indium monotelluride (InTe) [C2/m], (010)-oriented surface, 4.5 Å thick by DFT (PBEsol) => average nearest-neighbour interatomic distance 2.829 angstrom, z_max − z_min of the slab's atomic positions 3.470 angstrom, minimum interatomic distance 2.809 angstrom
VO2, (100) film, about 11 Å thick, with S for the outermost O by DFT (PBE) => net magnetic moment μ 0.32 Bohr magnetons per atom